DFT results

## fluorinated wurtzite ZnO(101̄0) with 11.9 F/nm², ligand transfer F* + Al(NMe2)3 → NMe2* + AlF(NMe2)2, which hands NMe2 to a top Zn atom (originally bonded to 4 F and 1 O), cell area 1.34 nm²
RPBE//r2SCAN+rVV10 results
remark: r2SCAN+rVV10 missed its lab check on barriers; a lower path may exist; a more strongly bound state lies off this path; its electronic state is in doubt; the surface is metastable, as it has a lower form
effective barrier including desorption, defined as the largest rise from any state to a later state: 1.14 eV

## non-crystalline In–Ga–Zn oxide with [In]:[Ga]:[Zn] = 4:1:1, O atom (bonded to 2 In and 1 Ga at 1.85 to 2.17 Å), quenched structure 7, no defects
r²SCAN results
remark: such values missed their lab check; a learned potential made the glass
¹⁷O quadrupole coupling C_Q (eQV_zz/h): 5.21 MHz
quadrupolar asymmetry: 0.63

## SiH3SiHSiH3 adsorbed on Si-terminated NiSi2(111) precovered with 8.7 Cl per nm², 1.15 nm² cell
rev-vdW-DF2 results
remark: the surface itself rearranges
shortest bond from adsorbate Si to surface Si: 2.45 Å
maximum Si-H bond length within the adsorbate: 1.50 Å
intra-adsorbate Si–Si bond length: 2.36 Å

## TiSi (Pnma), La migration by the vacancy mechanism, on Si's site, paired with a vacancy of Si, axes b < c < a, rich limits set by the pure elements or spontaneous vacancies, ignoring other compounds
optB86b-vdW on r2SCAN geometries results
remark: the same calculation in r2SCAN missed its lab check; diffusion in real samples may be far faster
activation energy of diffusion with equilibrium vacancies, Ti-rich: 2.06 eV
activation energy of diffusion with equilibrium vacancies, Si-rich: 3.60 eV

## bare Ta(110), ordered monolayer of the carboxylic acid C3H6O2 (R-COOH → RCOO* + ½ H2, R = ethyl), 4.35 molecules per nm², 1 per cell
r2SCAN+rVV10 on rev-vdW-DF2 geometries results
remark: not checked against measurements
surface work function prior to functionalisation: 5.01 eV

## reaction Al(EtCp)(CH3)2* → Al(EtCp)(CH3)* + CH3* on Al-terminated NiAl(100)
harmonic transition-state theory on optB88-vdW//rev-vdW-DF2 results
remark: the same calculation in rev-vdW-DF2 missed its lab check on barriers
log10 of the reaction probability per gas-surface collision at 300 °C: 0.0

## amorphous In-Ga oxide (In:Ga = 2:1), O atom (bonded to 2 In and 1 Ga; 2.65 Å from the defect) at interstitial H (charge -1; as H on metal; nearest metals In at 1.9 Å, In at 1.9 Å, Ga at 2.3 Å, In at 3.2 Å and Ga at 3.3 Å)
HSE06 on r2SCAN geometries results
remark: such values missed their lab check; a learned potential made the glass; usually not the lowest form at this charge
¹⁷O quadrupole coupling C_Q (eQV_zz/h): 4.09 MHz

## rearranged form of bare β-Si3N4(0001), one impact of a neutral 25 eV Cl atom, incident along the normal, aimed at a point 0.1 Å from the highest Si atom, on a line that passes 0.10 Å from Si 0.6 Å below the top and 1.66 Å from N at the top, slab at 0 K, at the moment of the greatest force on the projectile
r²SCAN results
remark: not checked against measurements; one trajectory, not a mean
E_pot relative to the resting slab plus the isolated projectile: 13.92 eV

## am-Al₂O₃ with a surface OH concentration of 7.2 per nm², O atom (bonded to H and C; accepting an H bond from O, donating 2 H bonds to O) of intact adsorbed 2,2,6,6-tetramethyl-3,5-heptanedione (enol), coverage 0.45 × 10¹⁴ cm⁻²
r2SCAN on r2SCAN+rVV10 geometries results
remark: one small patch, and a learned potential made the glass; the surface is metastable, as it has a lower form
O Bader charge (ground state): -1.23 e
Bader atomic charge q(O) in the core-hole final state, hole charge counted: -0.76 e
core-hole-induced increase in the adsorbate's Bader electron count (overestimates CT): 0.11

## diplatinum silicide (I4/mmm), stretched along [001], otherwise unconstrained
r²SCAN results
interatomic distance for the most elongated Pt–Pt neighbor pair under 12.5% tensile strain: 3.352 Å
interatomic distance for the most elongated Pt–Pt neighbor pair under 15% tensile strain: 3.426 Å

## amorphous In-Zn oxide (In:Zn = 1:1), H atom (of a hydroxyl; nearest O at 0.990 and 1.70 Å; its O has Zn at 2.13 Å (which has 4 O), In at 2.24 Å (6 O), In at 2.40 Å (5 O)) at interstitial H (charge +1; as a hydroxyl; nearest metals Zn at 2.2 Å, In at 2.6 Å, In at 2.7 Å, In at 2.7 Å and In at 2.9 Å)
r²SCAN results
remark: such values missed their lab check, which had only other elements; a learned potential made the glass
²H QCC (C_Q): 0.217 MHz
quadrupolar asymmetry: 0.06

## tantalum mononitride (P6̄2m), Zr diffusion via vacancies, substitutional on the Ta site, paired with a Ta vacancy, chemical potentials limited by the elemental phases or spontaneous vacancy formation, competing compounds neglected
optB86b-vdW on r2SCAN geometries results
remark: the same calculation in r2SCAN missed its lab check; may not be converged with the cell's size; diffusion in real samples may be far faster
activation energy of diffusion with equilibrium vacancies, Ta-rich: 6.55 eV
activation energy of diffusion with equilibrium vacancies, N-rich: 3.87 eV

## CuAl (C2/m), Cl at an interstitial site, with one Cu atom displaced from its lattice site, β = 125°
RPBE + defect scattering theory results
remark: not checked against measurements; less reliable, as a host atom has left its site
Δρ0,avg/c in the dilute limit: 24.8 μΩ cm per at.%

## adsorbed C₂H₆ → adsorbed C₂H₅ + adsorbed H on θ-CuAl₂(101) with Al/Cu termination
harmonic transition-state theory on RPBE//rev-vdW-DF2 results
remark: the reactant is unbound in this method, so this means little
log10 of the forward rate coefficient in s⁻¹ at 200 °C: -6.4
log10 of the forward rate coefficient in s⁻¹ at 300 °C: -3.3
log10 of the forward rate coefficient in s⁻¹ at 400 °C: -1.2

## zinc-blende InP (F-43m), Be on In's site next to N on P's site, charge +2, Cs symmetry, local vibrational mode: the 3rd highest of 9 found about its light atoms, an asymmetric P-Be-P stretch
r²SCAN results
fraction of the mode's kinetic energy localized on the defect's Be atom: 0.81
higher of the kinetic energy distribution (KED) fractions for the 2 phosphorus atoms 2.16 Å from the defect's beryllium: 0.09
squared amplitude of the normalised mass-weighted eigenvector on a P atom 2.16 Å from the defect Be, smaller of 2 such values: 0.09
displacement angle θ relative to ⟨110⟩ (defect Be): 0 °

## FE Hf₀.₅Zr₀.₅O₂(001) (Pca2_1) between Si-terminated CoSi₂(001) plates with no voltage across them, 8 cation planes thick, ordered alloy, fluorite-type CoSi2 strained to fit the film, abrupt single-domain model, polarization counted from cubic fluorite, with 1 O removed for each outermost cation at its top interface, polarized away from the top interface
TASK on r2SCAN+rVV10 geometries results
remark: not checked against measurements; the electrode is strained by up to 5.1%
electric field across the film thickness (negative when opposing the polarisation): 0.7 MV/cm